Computed values

formula & space group & functional & remark & result \\
\hline
Bi$_{2}$S$_{3}$Sb$_{2}$ & R-3m & HSE06 + SOC & - & intrinsic a-axis conductivity normalised by the relaxation time τ at 300 K 0.083 ×10¹⁸ per Ω m s; intrinsic a-axis conductivity normalised by the relaxation time τ at 600 K 1.6 ×10¹⁸ per Ω m s; intrinsic a-axis conductivity normalised by the relaxation time τ at 900 K 5.5 ×10¹⁸ per Ω m s; c-axis electrical conductivity per relaxation time σ/τ of the undoped material at 300 K 0.053 ×10¹⁸ per Ω m s; c-axis electrical conductivity per relaxation time σ/τ of the undoped material at 600 K 0.96 ×10¹⁸ per Ω m s; c-axis electrical conductivity per relaxation time σ/τ of the undoped material at 900 K 3.1 ×10¹⁸ per Ω m s \\
BaBi$_{2}$OSr$_{3}$ & I4mm & r²SCAN + SOC & The undoped crystal's own electrons and holes change the coefficient by 10 μV/K or more up to 10¹⁹ per cm³ at 900 K, and the second set's often at heavier doping and lower temperature too. Those values hang on the gap, and on giving electrons and holes the same relaxation time. r2SCAN usually makes a gap too narrow. HSE06 gives these bands a gap of 0.68 eV & intrinsic conductivity normalised by the relaxation time τ at 300 K 3.3e-05 ×10¹⁸ per Ω m s; intrinsic conductivity normalised by the relaxation time τ at 600 K 0.017 ×10¹⁸ per Ω m s; intrinsic conductivity normalised by the relaxation time τ at 900 K 0.17 ×10¹⁸ per Ω m s \\
Tl2O & R-3m & r²SCAN + SOC & The undoped crystal's own electrons and holes change the coefficient by 10 μV/K or more up to 10¹⁸ per cm³ at 600 K and up to 10¹⁹ at 900 K, and the second set's often at heavier doping and lower temperature too. Those values, of which some even have their sign reversed, hang on the gap, and on giving electrons and holes the same relaxation time. r2SCAN usually makes a gap too narrow. HSE06 gives these bands a gap of 0.89 eV & intrinsic conductivity normalised by the relaxation time τ at 600 K 0.032 ×10¹⁸ per Ω m s; intrinsic conductivity normalised by the relaxation time τ at 900 K 0.54 ×10¹⁸ per Ω m s \\
2H-copper indium oxide & - & HSE06 + SOC & - & intrinsic a-axis conductivity normalised by the relaxation time τ at 900 K 0.00050 ×10¹⁸ per Ω m s; c-axis electrical conductivity per relaxation time σ/τ of the undoped material at 900 K 0.00036 ×10¹⁸ per Ω m s \\
PtSe$_{4}$ & P2$_{1}$/c & HSE06 + SOC & - & largest principal value of the undoped σ/τ tensor at 300 K 12 ×10¹⁸ per Ω m s; largest principal value of the undoped σ/τ tensor at 600 K 17 ×10¹⁸ per Ω m s; largest principal value of the undoped σ/τ tensor at 900 K 23 ×10¹⁸ per Ω m s; undoped conductivity-to-relaxation-time ratio in the second most conductive principal direction at 300 K 10 ×10¹⁸ per Ω m s; undoped conductivity-to-relaxation-time ratio in the second most conductive principal direction at 600 K 14 ×10¹⁸ per Ω m s; undoped conductivity-to-relaxation-time ratio in the second most conductive principal direction at 900 K 20 ×10¹⁸ per Ω m s \\
S$_{2}$SnSr$_{2}$Te$_{2}$ & P2$_{1}$/m & HSE06 + SOC & - & intrinsic conductivity normalised by the relaxation time τ at 600 K 0.00093 ×10¹⁸ per Ω m s; intrinsic conductivity normalised by the relaxation time τ at 900 K 0.029 ×10¹⁸ per Ω m s \\
SrYAgSe3 & Cmcm & r²SCAN + SOC & - & intrinsic conductivity normalised by the relaxation time τ at 900 K 0.00017 ×10¹⁸ per Ω m s \\
CuLaSSrTe$_{2}$ & Cmcm & r²SCAN + SOC & The undoped crystal's own electrons and holes change the coefficient by 10 μV/K or more up to 10¹⁸ per cm³ at 900 K, and the second set's often at heavier doping and lower temperature too. Those values hang on the gap, and on giving electrons and holes the same relaxation time. r2SCAN usually makes a gap too narrow. HSE06 gives these bands a gap of 1.07 eV & intrinsic a-axis conductivity normalised by the relaxation time τ at 600 K 0.0017 ×10¹⁸ per Ω m s; intrinsic a-axis conductivity normalised by the relaxation time τ at 900 K 0.052 ×10¹⁸ per Ω m s; σ$_{b}$/τ (undoped, 600 K) 0.00095 ×10¹⁸ per Ω m s; σ$_{b}$/τ (undoped, 900 K) 0.028 ×10¹⁸ per Ω m s; c-axis electrical conductivity per relaxation time σ/τ of the undoped material at 600 K 0.00050 ×10¹⁸ per Ω m s; c-axis electrical conductivity per relaxation time σ/τ of the undoped material at 900 K 0.015 ×10¹⁸ per Ω m s \\
CInZr$_{2}$ MAX phase & - & r²SCAN + SOC & The undoped crystal's own electrons and holes change the coefficient by 10 μV/K or more up to 10²¹ per cm³ at 300 K, up to 10²¹ at 600 K and up to 10²¹ at 900 K, and the second set's often at heavier doping and lower temperature too. Those values hang on the overlap, and on giving electrons and holes the same relaxation time. r2SCAN can close a real gap. HSE06 gives these bands no gap & intrinsic a-axis conductivity normalised by the relaxation time τ at 300 K 410 ×10¹⁸ per Ω m s; intrinsic a-axis conductivity normalised by the relaxation time τ at 600 K 410 ×10¹⁸ per Ω m s; intrinsic a-axis conductivity normalised by the relaxation time τ at 900 K 410 ×10¹⁸ per Ω m s; c-axis electrical conductivity per relaxation time σ/τ of the undoped material at 300 K 61 ×10¹⁸ per Ω m s; c-axis electrical conductivity per relaxation time σ/τ of the undoped material at 600 K 63 ×10¹⁸ per Ω m s; c-axis electrical conductivity per relaxation time σ/τ of the undoped material at 900 K 67 ×10¹⁸ per Ω m s \\
ordered AuTe0.5S0.5 & No. 8 & r²SCAN + SOC & The undoped crystal's own electrons and holes change the coefficient by 10 μV/K or more up to 10²⁰ per cm³ at 300 K, up to 10²¹ at 600 K and up to 10²¹ at 900 K, and the second set's often at heavier doping and lower temperature too. Those values, of which some even have their sign reversed, hang on the overlap, and on giving electrons and holes the same relaxation time. r2SCAN can close a real gap. HSE06 gives these bands no gap & largest principal value of the undoped σ/τ tensor at 300 K 33 ×10¹⁸ per Ω m s; largest principal value of the undoped σ/τ tensor at 600 K 40 ×10¹⁸ per Ω m s; largest principal value of the undoped σ/τ tensor at 900 K 48 ×10¹⁸ per Ω m s; undoped conductivity-to-relaxation-time ratio in the second most conductive principal direction at 300 K 30 ×10¹⁸ per Ω m s; undoped conductivity-to-relaxation-time ratio in the second most conductive principal direction at 600 K 37 ×10¹⁸ per Ω m s; undoped conductivity-to-relaxation-time ratio in the second most conductive principal direction at 900 K 45 ×10¹⁸ per Ω m s \\
BaPb & Cmcm & r²SCAN + SOC & The undoped crystal's own electrons and holes change the coefficient by 10 μV/K or more up to 10²¹ per cm³ at 300 K, up to 10²¹ at 600 K and up to 10²¹ at 900 K, and the second set's often at heavier doping and lower temperature too. Those values, of which some even have their sign reversed, hang on the overlap, and on giving electrons and holes the same relaxation time. r2SCAN can close a real gap. HSE06 gives these bands no gap & intrinsic conductivity normalised by the relaxation time τ at 300 K 78 ×10¹⁸ per Ω m s; intrinsic conductivity normalised by the relaxation time τ at 600 K 78 ×10¹⁸ per Ω m s; intrinsic conductivity normalised by the relaxation time τ at 900 K 80 ×10¹⁸ per Ω m s \\
rock-salt GaN & Fm-3m & r²SCAN + SOC & The undoped crystal's own electrons and holes change the coefficient by 10 μV/K or more up to 10¹⁸ per cm³ at 900 K, and the second set's often at heavier doping and lower temperature too. Those values hang on the gap, and on giving electrons and holes the same relaxation time. r2SCAN usually makes a gap too narrow. HSE06 gives these bands a gap of 1.90 eV & intrinsic conductivity normalised by the relaxation time τ at 900 K 0.028 ×10¹⁸ per Ω m s \\